First-principles data

At the B1WC level, InGa3Al4SbAs7 (P1, no. 1) (remark: doubtful: it includes the strain energy of another functional's geometry) shows an enthalpy of mixing ΔH_mix from the C2 end members InGa3Al4As8 and InGa3Al4Sb8 of 16.31 meV atom⁻¹.